First-principles data

At the MACE-MPA-0 (machine-learned potential) level, the (010) surface plane of monoclinic NiVGe [P21/m] (thickness t = 10.1 Å) shows a γ_surf of 1.97 J/m2. At the DFT-HSE06 level, monoclinic Au3K2CsC6 [C2/m] shows a heat of formation of 0.16 eV/atom.